DFT results

compound  space group  system  method  remark  ΔE_sub [eV]
LaNiGa3  I4mm  Y substituting for La, 1 in 5  GGA-PBEsol  -  0.1
Mo  No. 229  silver substitutional (AgMo), site fraction 1/32  GGA-PBEsol  doubtful  1.7
L10 NbIr  -  silver replacing iridium (AgIr), site fraction 1/16  SevenNet-l3i5 (machine-learned potential)  -  2.0
ZnAl5S8  No. 216  selenium replacing sulfur (SeS) (next to 3 Al and 1 Zn), site fraction 1/32  LDA  doubtful: it includes the strain energy of another functional's geometry  0.7